With DFT-r2SCAN, we obtain for hexagonal Sc$_3$Si$_5$ (space group P$\bar{6}$2m) a bulk modulus of 102 GPa.